Calculated properties

At the r2SCAN level, a neutral Ba monovacancy (site 1 of 2) in tetragonal Ba$_{3}$HfPb$_{2}$O$_{9}$ (P4/mmm, tetragonal) (30-atom simulation cell) shows an average outward movement of the atoms coordinating the defect site of 0.103 angstrom and a greatest distance moved by any host atom of 0.201 angstrom.

According to PBE, a neutral Sc monovacancy (site 1 of 3) in monoclinic YSc$_{2}$N$_{3}$ (C2/m, monoclinic) (24-atom simulation cell) has an average outward movement of the atoms coordinating the defect site of 0.126 angstrom and a greatest distance moved by any host atom of 0.134 angstrom.